DFT results

[r2SCAN+rVV10] triclinic Tl2PtAs4Se8 (P-1) (remark: with spin-orbit coupling): E_compound − E_competing phases = 52 meV/atom
[r2SCAN+rVV10] cubic ZnTe2 (Pa-3), (100) facet: surface energy γ = 0.32 J/m²
[r2SCAN] cubic HfTa3Nb4 (Im-3m): bulk modulus B0 = 173 GPa
[r2SCAN] eta-W6Fe6C: shear modulus G = 134 GPa, elastic modulus = 345 GPa